Computed values

[optB88-vdW] tetragonal MgAu2SiTe4 (No. 121) (remark: without LO-TO splitting): highest phonon wavenumber at q = 0 (without LO–TO splitting) = 324 cm-1
[DFT-PBEsol] hexagonal CaInGe (No. 194) (remark: without LO-TO splitting): highest phonon wavenumber at q = 0 (without LO–TO splitting) = 240 cm-1
[DFT-PBEsol] hexagonal MoVP (No. 189) (remark: without LO-TO splitting): highest phonon wavenumber at q = 0 (without LO–TO splitting) = 474 cm-1
[DFT-PBEsol] orthorhombic YSc4AlN6 (No. 47) (remark: without LO-TO splitting): highest phonon wavenumber at q = 0 (without LO–TO splitting) = 676 cm-1
[rVV10] trigonal Sn2S2SeTe (No. 156), +1% uniaxial strain parallel to [1-100] (remark: without LO-TO splitting): highest phonon wavenumber at q = 0 (without LO–TO splitting) = 281 cm-1
[DFT-PBEsol] tetragonal YOF, shear strain of +3% between the [110] and [001] directions (remark: without LO-TO splitting): highest phonon wavenumber at q = 0 (without LO–TO splitting) = 541 cm-1
[DFT-r2SCAN] TlCd2BO3BrCl (R3) (remark: without LO-TO splitting): highest phonon wavenumber at q = 0 (without LO–TO splitting) = 1246 cm-1
[DFT-PBEsol] trigonal Hg2Be4S3Se3 (No. 156) (remark: without LO-TO splitting): highest phonon wavenumber at q = 0 (without LO–TO splitting) = 636 cm-1